## BaSrS2O8 (P-3m1, No. 164)
r2SCAN+D3(BJ)-ATM results
average electronic part of the relative permittivity: 2.368
mean long-wavelength refractive index: 1.539
birefringence Δn (ne − no): -0.009